Calculated properties

Within r2SCAN+rVV10, trivalent Ge center back-bonded to two Ge atoms and one O atom near the Ge(001)/Al<sub>2</sub>O<sub>3</sub> interface (0.3 Å into the Ge from interface 2, the lower (001) face of Ge against Al2O3, total charge 0, reaction: Ge• + HF → Ge-F + H) (remark: one path at one site in one model; not checked against measurements) is found to have a ΔE<sub>rxn</sub> (separated reactants → separated products) of 1.58 eV. a Ge dangling bond back-bonded to three Ge atoms near the nitrided GeO<sub>2</sub>/Ge(001) interface (0.9 Å into the Ge from interface 1, total charge 0, reaction: Ge• + H2 → Ge-H + H) was studied in LC-ωPBE (remark: one path at one site in one model; not checked against measurements), where its ΔE<sub>rxn</sub> (separated reactants → separated products) equals 1.23 eV. a Ge dangling bond (backed by two Si and one Ge) near the interface of SiO2 on relaxed Si0.25Ge0.75(001) (1.4 Å into the Si0.25Ge0.75 from interface 1, total charge 0, reaction: Ge• + HF → Ge-F + H) was studied in LC-ωPBE (remark: one path at one site in one model; not checked against measurements), where its ΔE<sub>rxn</sub> (separated reactants → separated products) equals 1.17 eV. Within DFT (r2SCAN), a Ge dangling bond (backed by two Si and one Ge) near the interface of SiO2 on relaxed Si0.5Ge0.5(001) (0.5 Å into the Si0.5Ge0.5 from interface 2, total charge 0, reaction: Ge• + HCl → Ge-Cl + H) (remark: one path at one site in one model; not checked against measurements) is found to have a ΔE<sub>rxn</sub> (separated reactants → separated products) of 1.17 eV.